DFT results

Calculations on Mn5O5(OH)3Br2 (Pm) with DFT (PBE) yield a formation energy per atom of -1.3 eV atom⁻¹.
Calculations on Fe$_2$CaO$_6$ (P$\bar{3}$1m, trigonal) with r2SCAN+U yield a mass density of 4.00 g/cc.
With HSE06 hybrid DFT, we obtain for RuMgNa$_2$H$_6$ (Fm$\bar{3}$m, cubic) a calculated lowest direct bandgap of 2.71 eV.
With r2SCAN meta-GGA, we obtain for Ga$_2$BO$_3$F$_3$ (P2$_1$2$_1$2, orthorhombic) a formation energy per atom of -2.6 eV atom⁻¹.
Calculations on Mn$_2$CaO$_4$ (Fddd, orthorhombic) with r2SCAN meta-GGA yield a formation energy per atom of -2.4 eV atom⁻¹.
With r2SCAN+U, we obtain for MoFe$_2$Na$_2$O$_5$ (C2, monoclinic) a mass density of 5.09 g/cc and a signed distance to the hull of all other phases (positive above) of 22 meV atom⁻¹.
Calculations on Fe5Nb2O12 (P1) with r2SCAN+U (remark: the magnetic order is undecided) yield a largest local moment of 3.95 Bohr magnetons, a magnetization of 0.00 T and a magnetic energy difference ΔE = E$_{other}$ − E$_{FM}$ (lowest-energy other order) of -122 meV per magnetic atom.
With HSE06 hybrid DFT, we obtain for AgMn2FeS4 (I-42m) an average volume per atom of 22 Å³ per atom.
Calculations on Al$_2$NbTi$_3$ (P$\bar{3}$m1, trigonal) with r2SCAN meta-GGA yield a modulus of elasticity in shear of 68 GPa and an elastic modulus of 175 GPa.
With r2SCAN meta-GGA, we obtain for InPtY (P$\bar{6}$2m, hexagonal) a total magnetic moment per atom of 0.0 μB/atom.
With DFT (PBE), we obtain for quadruple perovskite V$_4$Cu$_3$AgO$_{12}$ a calculated bandgap energy of 0.0 eV.
Calculations on Na4TaO4Cl (P-1) with DFT (PBE) yield a mass density of 4.13 g/cc and an E$_{coh}$ per atom of 4.79 eV atom⁻¹.
Calculations on Fe$_4$Ni$_3$Li$_4$O$_{11}$ (Cm, monoclinic) with r2SCAN+U yield a mass density of 5.13 g/cc and a signed distance to the hull of all other phases (positive above) of 28 meV atom⁻¹.
Calculations on SnCdLa (P6$_3$/mmc, hexagonal) with DFT (PBE) yield a total magnetic moment per atom of 0.0 μB/atom.
With r2SCAN meta-GGA, we obtain for PtLaP (P$\bar{6}$m2, hexagonal) an average volume per atom of 21 Å³ per atom.
With r2SCAN+U, we obtain for NiCsO$_2$ (I$\bar{4}$2d, tetragonal) a largest local moment of 1.79 Bohr magnetons, a magnetization of 0.00 T and a magnetic energy difference ΔE = E$_{other}$ − E$_{FM}$ (lowest-energy other order) of -278.9 meV per magnetic atom.
With r2SCAN+rVV10, we obtain for Cu$_3$BrCl$_2$ (P4$_2$/mmc, tetragonal) a calculated bandgap energy of 1.1 eV.
Calculations on CuCaSF (P4/nmm, tetragonal) with HSE06 hybrid DFT yield an average volume per atom of 15 Å³ per atom.
With r2SCAN meta-GGA, we obtain for NbCs$_2$SBr$_5$ (I4mm, tetragonal) a total magnetic moment per atom of 0.0 μB/atom.
With HSE06 hybrid DFT, we obtain for Ga2SeS (R3m) a calculated lowest direct bandgap of 2.22 eV.
Calculations on AgMnF₃ (Pm-3m) (start: HSE06) with spin-polarised G₀W₀@HSE06 (with PBE+U's spin-orbit coupling added) yield a G0W0(HSE06) quasiparticle gap including SOC of 3.45 eV and an exchange splitting of the conduction band minimum from G0W0 on top of HSE06 including spin-orbit coupling of 0.00 eV.
With r2SCAN meta-GGA, we obtain for CrNa$_4$H$_5$ (P4/nmm, tetragonal) an average volume per atom of 14 Å³ per atom.
With r2SCAN+rVV10, we obtain for K3N (P4/mmm) a total magnetic moment per atom of 0.0 μB/atom.
With a test of r2SCAN+U's magnetic order (no splitting calculated), we obtain for Mn$_2$TlF$_5$ (Cmmm, orthorhombic) an average altermagnetic spin splitting (HSE06) of 0.000 eV.